DFT results

At the r²SCAN level, tetragonal Ca₂Pd₄AgGa₃ in No. 115 shows a L* (CIELAB colour) of 85, an a* (CIELAB colour) of -1, a b* of 12 and a chroma (C*_ab) of 12.